Calculated properties

* 312 MAX phase C$_{2}$Hf$_{3}$Sn, 119Sn Mössbauer spectrum: DFT (r2SCAN) isomer shift at Sn nuclei (CaSnO$_{3}$ or SnO$_{2}$ standard) 2.01 mm/s, Mössbauer quadrupole splitting of tin 2.37 mm/s, V$_{zz}$(Sn) -28.6 ×10²¹ V/m², Sn quadrupolar asymmetry parameter η$_{Q}$ 0.00
* BaPt2Sn2 (space group C2/m), 119Sn Mössbauer spectrum: DFT (r2SCAN) isomer shift at Sn nuclei (CaSnO$_{3}$ or SnO$_{2}$ standard) 1.89 mm/s, Mössbauer quadrupole splitting of tin -1.13 mm/s, V$_{zz}$(Sn) 13.7 ×10²¹ V/m², Sn quadrupolar asymmetry parameter η$_{Q}$ 0.11